Simulation summary

* amorphous InGaZnO4 of low density (5.53 g/cm³), hydroxyl's O at interstitial H (charge -1; with two electrons trapped on metals): r2SCAN ΔSCF (remark: a learned potential made the glass; without the cell's charged background, about 0.2 eV higher per unit of positive charge; some sites may ionize in a larger cell; some sites aren't minima in HSE06; most sites include a lasting rearrangement of the glass; most sites are probably less stable than at charge +1) mean O 1s binding-energy shift of the 4 sites coordinated by 1 In and 1 Ga, referenced to the mean for O in the defect-free film 1.30 eV, mean O 1s core-level binding-energy shift over the 3 sites bonded to 1 In, 1 Ga and 1 Zn (relative to the O mean in the defect-free film) 1.66 eV, mean O 1s binding-energy shift of the 3 sites coordinated by 1 In and 1 Zn, referenced to the mean for O in the defect-free film 0.61 eV
* Ta(NtBu)(NEtMe)3 adsorbed on hydroxylated α-Al2O3(0001), with 15.3 bridging OH per nm², coverage 0.73 per nm², intact: r2SCAN+rVV10 minimum H-bond length, surface O-H···N (H···acceptor distance) 2.33 Å, maximum adsorption-induced Ta–N bond length change 0.028 Å, maximum adsorption-induced C–H bond length change -0.010 Å
* gas-phase ion-pair formation e⁻ + Zr(NMe2)(OH) → Zr(OH)⁺ + NMe2⁻ + e⁻: PBE0-D3(BJ)//ωB97X-D3(BJ) (remark: not checked against measurements; a ground state's spin is unsure) Eth (thermochemical, 0 K) 9.40 eV
* clean Si(001)-2×1 capped by two atomic layers of Ge, reaction Ge2H6(g) → GeH3* + GeH3* (dissociative adsorption; the two halves go to facing atoms of two dimer rows) at whichever two nearby dimer atoms give the lowest path (bare Ge and bare Ge), 2.36 nm² cell: r2SCAN+rVV10 (remark: this method missed its lab check on barriers) activation energy from the adsorbed state 0.64 eV, ETS − E(separated reactants) 0.02 eV, activation energy for the back reaction 1.45 eV, overall reaction barrier, maximum energy rise from any state to a subsequent state 0.64 eV
* a-In–Ga–Zn–O with cation ratio In:Ga:Zn = 3:1:1, O atom (bonded to 1 In and 3 Zn; 3.98 Å from the defect) at interstitial H (charge +1; as a hydroxyl; nearest metals In at 2.6 Å, Zn at 2.7 Å, In at 2.7 Å, Ga at 2.7 Å and In at 2.8 Å): HSE06 on r2SCAN geometries (remark: such values missed their lab check; a learned potential made the glass; the sign means little, as η is near 1) ¹⁷O quadrupole coupling constant (C_Q) -3.24 MHz
* gaseous SiH2(nBu), name: butyldihydridosilicon: binary-encounter-Bethe (BEB) theory on Hartree-Fock orbitals with an ωB97M-V threshold (remark: not checked against measurements) Maxwell-averaged electron ionisation rate coefficient ⟨σv⟩ at Te = 2 eV 5.4e-16 m³/s, Maxwell-averaged electron ionisation rate coefficient ⟨σv⟩ at Te = 3 eV 3.5e-15 m³/s, Maxwell-averaged electron ionisation rate coefficient ⟨σv⟩ at Te = 5 eV 2.1e-14 m³/s, Maxwell-averaged electron ionisation rate coefficient ⟨σv⟩ at Te = 10 eV 1.1e-13 m³/s
* gas-phase reaction W(C6H6)2 → W(cyclo[CCHCHCHCHCH])(C6H6) + H: ωB97M(2)//PBE0-D3(BJ) (remark: not checked against measurements) molar reaction enthalpy at 298 K 412.4 kJ mol⁻¹
* SiH2(NHtBu)2 adsorbed on bare monoclinic ZrO2(-111), coverage 0.75 per nm², intact: r2SCAN+rVV10 d_min(N_ads-Zr_surf) 2.46 Å, d_min(H_ads-Zr_surf) 2.09 Å, d_min(Si_ads-O_surf) 1.73 Å, shortest N-H···O hydrogen bond length, from adsorbate H to acceptor O 2.27 Å, maximum adsorption-induced Si–H bond length change 0.192 Å, maximum adsorption-induced Si–N bond length change 0.136 Å
* solid Ta(acac)(OEt)4, molecular crystal, space group P21/c, 4 formula units per primitive cell: r2SCAN-D4//rev-vdW-DF2 (remark: the same calculation in rev-vdW-DF2 missed its lab check on differences between like compounds) magnitude of the static lattice energy (vibrations neglected) 119.7 kJ mol⁻¹, ΔH_subl at 298 K (est., static energy less 2RT) 114.7 kJ mol⁻¹, D4 vdW part of the vibrationless sublimation energy 65.8 kJ mol⁻¹
* the gas-phase dissociation AlH(OEt) → AlH + OEt: B2GP-PLYP-D3(BJ)//ωB97X-D3(BJ) (remark: not checked against measurements; a structure keeps a stray imaginary mode) bond cleavage energy at 0 K 3.50 eV
* Y4PtGa12 in Im-3m, r2SCAN structure: LAK + Boltzmann transport with a constant mean free path (remark: not checked against measurements) Δρ⊥/ρ0 (orbital, averaged over three axes, Bλ = 100 T·nm) 8.3 %, Δρ⊥/ρ0 (orbital, averaged over three axes, Bλ = 1000 T·nm) 220 %, longitudinal Lorentz-force magnetoresistance Δρ/ρ0 (three-axis mean, B × mean free path = 100 T nm) 5.2 %, longitudinal Lorentz-force magnetoresistance Δρ/ρ0 (three-axis mean, B × mean free path = 1000 T nm) 33 %
* Dy2O3 in Ia-3, Ta on Dy's site, on the 24d site with 6 O neighbours at a mean 2.28 Å: r²SCAN (remark: the spin is unsure) unpaired electron count excluding 4f shells at charge +2 0.0, unpaired electron count excluding 4f shells at charge +1 1, unpaired electron count excluding 4f shells at charge 0 0.0, unpaired electron count excluding 4f shells at charge -1 1